## amorphous Si3N4 with 4.3×10¹⁴ cm⁻² NH2 and 4.3×10¹⁴ cm⁻² NH, reaction N-H* + TaCl5 → N-TaCl4* + HCl, at a gas pressure of 10 Pa, in a 1.16 nm² simulation cell
transition-state theory on ωB97M-V//r2SCAN+rVV10 results
remark: r2SCAN+rVV10 missed its lab check on sticking probabilities; includes a surface proton's move; its edge-sharing tetrahedra may be unusually reactive; one patch of a glass that a learned potential made; the slab has a lower form
Arrhenius activation energy of the reaction from the adsorbed state (250 °C): 1.02 eV
log10 of the rate constant of the reaction from the adsorbed state in s⁻¹ (250 °C): 3.0